r2SCAN+rVV10 gives anatase TiO2 with 1 Ta for Ti and 1 N for O in 8 formula units (lowest arrangement found, stress-free, space group Cm, the ideal anatase cell's axes a ≤ b) (remark: not checked against measurements; includes local shifts around the defects) an average polar displacement of Ti along a of 0.000 Å, a mean polar displacement Δ_Ti along b of 0.006 Å, a mean polar displacement Δ_Ti along c of 0.026 Å and an ionic polarization P<sub>ion</sub> (nominal charges) of 4.0 μC cm⁻².
PBEsol predicts that rutile-phase TiO<sub>2</sub> containing 2 Al in place of Ti and 1 vacant O site per 8 formula units (lowest arrangement found, (100) film at -1% biaxial strain, space group P1, the ideal rutile cell's axes) (remark: not checked against measurements; undoped rutile TiO2 comes out much too soft; includes local shifts around the defects) has an average polar displacement of Ti along a of 0.042 Å, a mean polar displacement Δ_Ti along b of 0.039 Å, a mean polar displacement Δ_Ti along c of 0.040 Å and an ionic polarization P<sub>ion</sub> (nominal charges) of 12.9 μC cm⁻².
LDA predicts that rutile TiO<sub>2</sub> codoped with 2 La_Ti and 1 Mo_Ti per 8 f.u. (lowest arrangement found, stress-free, space group P1, the ideal rutile cell's axes a ≤ b) (remark: not checked against measurements; the rutile cell is partly reconstructed; undoped rutile TiO2 comes out much too soft; includes local shifts around the defects) has an average polar displacement of Ti along a of 0.051 Å, a mean polar displacement Δ_Ti along b of 0.074 Å and a mean polar displacement Δ_Ti along c of 0.230 Å.
r2SCAN+rVV10 predicts that SrTiO<sub>3</sub> perovskite (2 Nb_Ti + 1 Sr vacancy per 4 f.u.) (lowest arrangement found, stress-free, space group C2, pseudocubic axes a ≤ b ≤ c) (remark: not checked against measurements; omits the quantum motion that keeps real SrTiO3 non-polar; includes local shifts around the defects) has an average polar displacement of Ti along a of 0.000 Å, a mean polar displacement Δ_Ti along b of 0.000 Å and a mean polar displacement Δ_Ti along c of 0.099 Å.
LDA predicts that perovskite-type SrTiO<sub>3</sub> in which calcium replaces 4 of the strontium atoms in 8 formula units (one quasi-random cell, (110) film clamped to the lattice of SrRuO3, space group Pm, pseudocubic axes a ≤ b) (remark: not checked against measurements; the perovskite cell's tilts and polarity may come from its cation order; functionals give different space groups; for one orientation of the dopants; omits the quantum motion that keeps real SrTiO3 non-polar; includes local shifts around the defects) has an average polar displacement of Ti along a of 0.026 Å, a mean polar displacement Δ_Ti along b of 0.137 Å and a mean polar displacement Δ_Ti along c of 0.000 Å.
PBEsol gives nitrogen-doped TiO<sub>2</sub> anatase with interstitial hydrogen (1 N in place of O and 1 H_int in 8 formula units) (lowest arrangement found, stress-free, space group Cm, the ideal anatase cell's axes a ≤ b) (remark: not checked against measurements; includes local shifts around the defects) an average polar displacement of Ti along a of 0.022 Å, a mean polar displacement Δ_Ti along b of 0.000 Å, a mean polar displacement Δ_Ti along c of 0.005 Å and an ionic polarization P<sub>ion</sub> (nominal charges) of 3.9 μC cm⁻².
r2SCAN+rVV10 predicts that gallium-doped TiO<sub>2</sub> anatase with interstitial hydrogen (1 Ga in place of Ti and 1 H_int in 8 formula units) (lowest arrangement found, stress-free, space group P1, the ideal anatase cell's axes a ≤ b) (remark: not checked against measurements; includes local shifts around the defects) has an average polar displacement of Ti along a of 0.020 Å, a mean polar displacement Δ_Ti along b of 0.012 Å, a mean polar displacement Δ_Ti along c of 0.031 Å and an ionic polarization P<sub>ion</sub> (nominal charges) of 4.6 μC cm⁻².
LDA predicts that rutile TiO2 with 2 Ce for Ti in 8 formula units (one quasi-random cell, stress-free, space group P1, the ideal rutile cell's axes a ≤ b) (remark: not checked against measurements; the rutile cell is partly reconstructed; undoped rutile TiO2 comes out much too soft; includes local shifts around the defects) has an average polar displacement of Ti along a of 0.054 Å, a mean polar displacement Δ_Ti along b of 0.052 Å and a mean polar displacement Δ_Ti along c of 0.021 Å.
PBEsol gives perovskite-type CaTiO<sub>3</sub> in which hafnium replaces 4 of the titanium atoms in 8 formula units (one quasi-random cell, stress-free, space group P1, pseudocubic axes a ≤ b ≤ c) (remark: not checked against measurements; includes local shifts around the defects) an average polar displacement of Ti along a of 0.063 Å, a mean polar displacement Δ_Ti along b of 0.045 Å and a mean polar displacement Δ_Ti along c of 0.062 Å.
LDA predicts that perovskite SrTiO3 with 1 Zr for Ti in 4 formula units ((111) film at -2% biaxial strain, space group P1, pseudocubic axes a ≤ b ≤ c) (remark: not checked against measurements; for one orientation of the dopants; omits the quantum motion that keeps real SrTiO3 non-polar; includes local shifts around the defects) has an average polar displacement of Ti along a of 0.001 Å, a mean polar displacement Δ_Ti along b of 0.007 Å and a mean polar displacement Δ_Ti along c of 0.052 Å.
PBEsol predicts that perovskite-phase SrTiO<sub>3</sub> with Ti and O vacancies (1 and 2, respectively, per 4 formula units) (lowest arrangement found, stress-free, space group P1, pseudocubic axes a ≤ b ≤ c) (remark: not checked against measurements; functionals disagree on whether it's polar; omits the quantum motion that keeps real SrTiO3 non-polar; includes local shifts around the defects) has an average polar displacement of Ti along a of 0.124 Å, a mean polar displacement Δ_Ti along b of 0.047 Å and a mean polar displacement Δ_Ti along c of 0.039 Å.
LDA gives Al-doped rutile TiO<sub>2</sub> with 1 Al replacing Ti and 1 interstitial H per 8 formula units (lowest arrangement found, (110) film clamped to the lattice of SnO2, space group P1, the ideal rutile cell's axes a ≤ b) (remark: not checked against measurements; undoped rutile TiO2 comes out much too soft; includes local shifts around the defects) an average polar displacement of Ti along a of 0.058 Å, a mean polar displacement Δ_Ti along b of 0.051 Å and a mean polar displacement Δ_Ti along c of 0.108 Å.